r2SCAN gives Tb2W2Si2C (C2/m, #12) (species: N2) an exothermicity of the N2 uptake reaction of 4.73 eV per molecule and a first-step gravimetric N2 capacity of 3.7 %.